Computed values

Within r2SCAN, YLu3Zr2P6 (#38) (+1.5% (010) biaxial strain) (remark: without LO-TO splitting) is found to have a highest Γ-point phonon frequency of 350 1/cm. Within GFN1-xTB (tight binding), B3N2P (#44) (+3.6% (100) biaxial strain) (remark: without LO-TO splitting) is found to have a highest Γ-point phonon frequency of 907 1/cm.